Simulation summary

Formula	Symmetry	Case	Theory	Remark	Result	observed
hexagonal CsTa3Te3	P63/m	-	r²SCAN	-	v$_{F}$ (rms) 2.61 10⁵ m/s; plasma energy along the a direction 0.96 eV; b-axis plasma frequency 0.96 eV; intraband plasma frequency for c-axis polarisation 3.64 eV; Drude plasma frequency anisotropy ratio at the r2SCAN level (largest over second largest of the three axes) 3.8	-
monoclinic Ca$_{2}$ZnSb$_{2}$O$_{8}$	C2/m	-	r²SCAN+rVV10	-	crystal density 5.00 g/cc; formation energy with respect to competing phases 70 meV/atom; E$_{coh}$ per atom 4.89 eV per atom	-
rhombohedral AlSi$_{4}$C$_{4}$N	R3m	-	r²SCAN+rVV10	-	magnetization M 0.00 Bohr magnetons per atom	-
orthorhombic NiAl$_{2}$O$_{4}$	Imma	-	r²SCAN+U+rVV10	-	magnetization M 0.00 Bohr magnetons per atom	-
orthorhombic NdBi$_{2}$	Cmcm	-	r²SCAN+rVV10	4f moments left out	magnetization M 0.00 Bohr magnetons per atom	-
monoclinic Cd$_{4}$SiAs$_{4}$	P2$_{1}$	spin-restricted	r²SCAN+rVV10	-	crystal density 5.87 g/cc; E$_{coh}$ per atom 2.61 eV per atom	-
TiPdSn	P63mc	-	r²SCAN	-	crystal density 7.76 g/cc; formation energy with respect to competing phases 20 meV/atom; E$_{coh}$ per atom 4.63 eV per atom	-
rhombohedral Hf$_{4}$CN$_{3}$	R$\bar{3}$m	(01$\bar{1}$8) slab	r²SCAN	-	E$_{surf}$ 1.74 J/m2	-
O-form P$_{2}$O$_{5}$	-	-	r²SCAN	-	shear elastic modulus 25 GPa; modulus of elasticity in tension 64 GPa	P2O5 (amorphous): shear modulus = 12.1 GPa, Young's modulus = 31.3 GPa (293 K)
rutile IrO$_{2}$	-	-	r²SCAN	-	shear elastic modulus 109 GPa; modulus of elasticity in tension 290 GPa	-
cubic K$_{2}$Zn$_{3}$Sn$_{2}$Sb$_{6}$	I$\bar{4}$3m	temperature: 600, bands: hse06, carriers: holes, doping: 19	strained cells' stresses (r²SCAN)	-	longitudinal modulus used as AMSET input 70 GPa	-
tetragonal Be$_{2}$PdSe$_{3}$	P4$_{2}$/mmc	-	r²SCAN	-	shear elastic modulus 32 GPa; modulus of elasticity in tension 85 GPa	-
hexagonal YMg$_{7}$Zr$_{2}$	P$\bar{6}$m2	-	r²SCAN	-	crystal density 3.13 g/cc; formation energy with respect to competing phases 124 meV/atom; E$_{coh}$ per atom 2.67 eV per atom; density of states at the Fermi level 0.62 per eV per atom	-
rhombohedral RaPbF$_{6}$	R$\bar{3}$	-	r²SCAN	-	bulk modulus B 39 GPa	-
orthorhombic InGa$_{2}$N$_{3}$	Cmc2$_{1}$	temperature: 300	Boltzmann equation in r²SCAN	-	r2SCAN direction-averaged lattice thermal conductivity κ$_{L}$ at 300 K 66.1 W m⁻¹ K⁻¹; smallest principal value of the lattice thermal conductivity tensor at 300 K from the Boltzmann transport equation with r²SCAN 62.04 W m⁻¹ K⁻¹; ratio of largest to smallest principal lattice thermal conductivity at 300 K from the phonon Boltzmann equation at the r²SCAN level 1.11; average phonon linewidth-to-frequency ratio at 300 K from the Boltzmann transport equation with r2SCAN 0.30 %; off-diagonal fraction κ$_{OD}$/κ$_{L}$ at 300 K (BTE, r2SCAN) 0.00 %	-
monoclinic Fe$_{4}$B$_{6}$O$_{13}$	Cm	-	r²SCAN+U	-	ΔE$_{f}$ -2.19 eV per atom	-